the reaction Al(CH3)3* + CuCl* → Al(CH3)3Cl* + Cu* on Al-terminated θ-CuAl2(001); harmonic transition-state theory on optB88-vdW//rev-vdW-DF2 (remark: the same calculation in rev-vdW-DF2 missed its lab check on barriers); log10 of the site-normalized forward rate constant in s⁻¹ at unit coverages, 200 °C 7.7; log10 of the site-normalized forward rate constant in s⁻¹ at unit coverages, 300 °C 8.5; log10 of the site-normalized forward rate constant in s⁻¹ at unit coverages, 400 °C 9.0
Mo(111): cyclo[C(CH2CH3)CH2CH2CH2CH2CH2]* → cyclo[C(CH2CH3)CH2CH2CH2CH2CH]* + H*; harmonic transition-state theory on rev-vdW-DF2 (remark: this method missed its lab check on barriers); log10 kf(200 °C) in s⁻¹ 10.9; log10 kf(300 °C) in s⁻¹ 11.2; log10 kf(400 °C) in s⁻¹ 11.4; log₁₀(k_−1/s⁻¹), reverse step, per site with θ = 1 for each reacting adsorbate, T = 300 °C 5.9
reaction Co(tmeda)Cl* → Co(tmeda)* + Cl* on Si-terminated CoSi2(111), tmeda: tetramethylethylenediamine; harmonic transition-state theory on RPBE//rev-vdW-DF2 (remark: no saddle was found on the path); log10 kf(200 °C) in s⁻¹ 11.7; log10 kf(300 °C) in s⁻¹ 12.1; log10 kf(400 °C) in s⁻¹ 12.3; log₁₀(k_−1/s⁻¹), reverse step, per site with θ = 1 for each reacting adsorbate, T = 300 °C 7.9
the reaction hfac* → CF3C(O)CC(CF3)O* + H* on Cu(111), hfac: hexafluoroacetylacetonate; harmonic transition-state theory on RPBE//rev-vdW-DF2; log10 kf(200 °C) in s⁻¹ 0.2; log10 kf(300 °C) in s⁻¹ 2.3; log10 kf(400 °C) in s⁻¹ 3.8; log₁₀(k_−1/s⁻¹), reverse step, per site with θ = 1 for each reacting adsorbate, T = 300 °C 7.6
the reaction CH2CHCH* → CHCHCH* + H* on Si-terminated tetragonal WSi2(112); harmonic transition-state theory on optB88-vdW//rev-vdW-DF2 (remark: the same calculation in rev-vdW-DF2 missed its lab check on barriers); log10 kf(200 °C) in s⁻¹ -0.9; log10 kf(300 °C) in s⁻¹ 1.6; log10 kf(400 °C) in s⁻¹ 3.3; log₁₀(k_−1/s⁻¹), reverse step, per site with θ = 1 for each reacting adsorbate, T = 300 °C 1.4
CpH(ads) → Cp(ads) + H(ads) on Ru(10-15); harmonic transition-state theory on RPBE//rev-vdW-DF2; log10 kf(200 °C) in s⁻¹ 7.7; log10 kf(300 °C) in s⁻¹ 8.6; log10 kf(400 °C) in s⁻¹ 9.3; log₁₀(k_−1/s⁻¹), reverse step, per site with θ = 1 for each reacting adsorbate, T = 300 °C 5.1; base-10 logarithm of the reactive sticking coefficient at 300 °C 0.0
SiH2Cl2* -> SiHCl2* + H* on δ-Ni2Si(100) with Ni termination, in the b < a < c setting; harmonic transition-state theory on RPBE//rev-vdW-DF2 (remark: it probably has a faster way to split); log10 kf(200 °C) in s⁻¹ 12.3; log10 kf(300 °C) in s⁻¹ 12.4; log10 kf(400 °C) in s⁻¹ 12.5; log₁₀(k_−1/s⁻¹), reverse step, per site with θ = 1 for each reacting adsorbate, T = 300 °C 11.8; base-10 logarithm of the reactive sticking coefficient at 300 °C 0.0
reaction chd* → cyclo[CH2CHCHCHCHCH]* + H* on Ir(111) precovered with 11.6 F per nm², 1.03 nm² cell, chd: 1,3-cyclohexadiene; harmonic transition-state theory on r²SCAN+rVV10//rev-vdW-DF2 (remark: the same calculation in rev-vdW-DF2 missed its lab check on clean surfaces' barriers; may be too fast, as any rise to the separated fragments isn't counted); log10 kf(200 °C) in s⁻¹ 9.7; log10 kf(300 °C) in s⁻¹ 10.3; log10 kf(400 °C) in s⁻¹ 10.7
reaction Al(Me-amd)(CH3)* → Al(CH3)* + Me-amd* on Rh(111), Me-amd: N,N'-dimethylacetamidinate; harmonic transition-state theory on RPBE//rev-vdW-DF2; log10 kf(200 °C) in s⁻¹ 11.6; log10 kf(300 °C) in s⁻¹ 12.0; log10 kf(400 °C) in s⁻¹ 12.3; log₁₀(k_−1/s⁻¹), reverse step, per site with θ = 1 for each reacting adsorbate, T = 300 °C 9.1
reaction ScCpCl* → ScCl* + (Cp)* on Sc/Si-terminated ScSi(010) (axes c < a < b); harmonic transition-state theory on r²SCAN+rVV10//rev-vdW-DF2 (remark: the same calculation in rev-vdW-DF2 missed its lab check on barriers; the program warned about an electronic state; a much lower path may exist); log10 kf(200 °C) in s⁻¹ -3.5; log10 kf(300 °C) in s⁻¹ -0.5; log10 kf(400 °C) in s⁻¹ 1.6; log₁₀(k_−1/s⁻¹), reverse step, per site with θ = 1 for each reacting adsorbate, T = 300 °C 8.4
Mo(NH)F2(ad) → MoNF2(ad) + H(ad) on β-Mo2N(001) (Mo/N-terminated); harmonic transition-state theory on RPBE//rev-vdW-DF2 (remark: the barrier may be too low, as DFT didn't follow the whole path); log10 kf(200 °C) in s⁻¹ 0.7; log10 kf(300 °C) in s⁻¹ 2.8; log10 kf(400 °C) in s⁻¹ 4.3; log₁₀(k_−1/s⁻¹), reverse step, per site with θ = 1 for each reacting adsorbate, T = 300 °C 3.9
CH3(ads) → CH2(ads) + H(ads) on Si-terminated TaSi2(10-12); harmonic transition-state theory on RPBE//rev-vdW-DF2; log10 kf(200 °C) in s⁻¹ 5.5; log10 kf(300 °C) in s⁻¹ 6.8; log10 kf(400 °C) in s⁻¹ 7.7